Computed values

Within optB88-vdW//rev-vdW-DF2, HMe-amd adsorbed on Al-terminated θ-CuAl2(001) (HMe-amd: N,N'-dimethylacetamidine) (remark: the same calculation in rev-vdW-DF2 missed its lab check on binding energies) is found to have a harmonic ΔG_ads at 200 °C, 10 Pa of -0.67 eV, a harmonic ΔG_ads at 300 °C, 10 Pa of -0.35 eV and a harmonic ΔG_ads at 400 °C, 10 Pa of -0.03 eV. GaCl3 adsorbed on bare α-Al2O3(0001) (coverage 0.73 per nm², intact) was studied in r2SCAN+rVV10 (remark: not checked against measurements; counts from the monomer, though the vapour can be largely dimers), where its E_slab+ads − E_slab − E_ads,free equals -4.69 eV. Within r2SCAN+rVV10, the etch step (*Si)SiBr3 + Br(g) → *Si• + SiBr4(g) (Br• breaking the last Si-Si back bond) on Si(111) terminated with one H per outermost Si atom (lateral cell area of 1.15 nm²) (remark: its electronic state is in doubt) is found to have a ΔE_ZPE for the barrier measured from the adsorbed state of -0.01 eV. Within transition-state theory on HSE06-D3(BJ)//r2SCAN+rVV10, the reaction O-H* + Ru(dmbd)(CO)3 → O-Ru(CO)3(dmbd·H)* (Ru(dmbd)(CO)3 = tricarbonyl(2,3-dimethylbutadiene)ruthenium) at a full inhibitor layer of trimethoxy(propyl)silane (bound by Si(nPr)(OMe)3 + H* → SiC5H13O2* + CH4O; 2.8 per nm²) on a-SiO₂ with a surface OH coverage of 4.1 per nm² (in-plane cell area 1.45 nm², pressure of the gas 10 Pa) (remark: not checked against measurements; from a constrained structure, not a true saddle; one patch of a glass that a learned potential made; the final products' energy is unknown; the slab has a lower form; with estimated vibrations) is found to have a log10 of the net rate per site in s⁻¹ at 150 °C, ignoring competing reactions of -64.0, a log10 of the net rate per site in s⁻¹ at 250 °C, ignoring competing reactions of -52.4 and a log10 of the net rate per site in s⁻¹ at 350 °C, ignoring competing reactions of -44.5.